Computed values

amorphous form of InGaZnO₄, Ga atom (bonded to 4 O; 2.67 Å from the defect) at interstitial H (charge -1; as a hydroxyl; nearest metals Ga at 2.7 Å, In at 2.8 Å, In at 2.8 Å, Zn at 2.9 Å and In at 2.9 Å)
functional: DFT-r2SCAN
remark: not checked against measurements; a learned potential made the glass; it may ionize in a larger cell; metals trap two of the electrons, and in HSE06 such forms are almost never as stable as charge +1; without the cell's charged background, about 0.2 eV higher per unit of positive charge; with the core hole its sign may differ
initial-state Ga 1s binding-energy shift (relative to its element's mean in the defect-free film): -0.31 eV
initial-state Ga 1s binding-energy shift (relative to the same atom without the defect): -0.12 eV